DFT results

Task: estimate the DD-PBE0 on HSE06 geometries result for the Cl_O–F_O pair in m-ZrO2 (charge -1, spin 1/2, on the O site with 3 Zr at a mean 2.09 Å and the O site with 3 Zr at a mean 2.09 Å, about C1 symmetry, nucleus: Cl with 4 Zr at 2.41 to 3.04 Å, 1 F at 2.64 Å and 3 O at 2.64 to 2.76 Å, part of the defect, 2.49 Å from the atom with the most spin) (remark: this charge is never the stable one; the isotropic part lacks core polarization).
Answer: isotropic ³⁵Cl hyperfine coupling a -0.82 MHz and axial ³⁵Cl hyperfine coupling b (A∥ = a + 2b) 0.52 MHz

Task: estimate the r2SCAN on HSE06 geometries result for C on O's site next to Cl on O's site in alpha-Al2O3 (R-3c) (charge 0, spin 1/2, about C1 symmetry, nucleus: Cl with 4 Al at 2.15 to 2.28 Å, part of the defect, 2.62 Å from the atom with the most spin) (remark: the isotropic part lacks core polarization; in a test radical the isotropic part was over 25% off the all-electron value).
Answer: isotropic ³⁵Cl hyperfine coupling a 60.7 MHz and axial ³⁵Cl hyperfine coupling b (A∥ = a + 2b) 7.08 MHz